According to r2SCAN meta-GGA, a neutral Hg-site vacancy (V_Hg) in Ba2 Cu1 Hg1 S4 [P4/mmm, #123] (relative to the pure elements, supercell of 32 atoms) has a defect formation energy of 1.56 eV.
According to rSCAN, a neutral Si-site vacancy (V_Si) (site 1 of 2) in ordered Ge0.25Si0.75O2 [Cmmm, #65] (relative to the pure elements, supercell of 24 atoms) (remark: doubtful: it includes the strain energy of another functional's geometry) has a defect formation energy of 14.89 eV.
According to PET-OMat-S+D3(BJ) (machine-learned potential), a neutral Zn self-interstitial (Zn_i) in ordered Mg0.75Zn0.25S [Pm-3m, #221] (relative to the pure elements, supercell of 32 atoms) has a defect formation energy of 2.38 eV.
According to DFT-LDA, a neutral O-site vacancy (V_O) (5-fold site) in Ba2 Cu1 Hg1 O4 [P4/mmm, #123] (relative to the pure elements, supercell of 32 atoms) has a defect formation energy of 2.63 eV.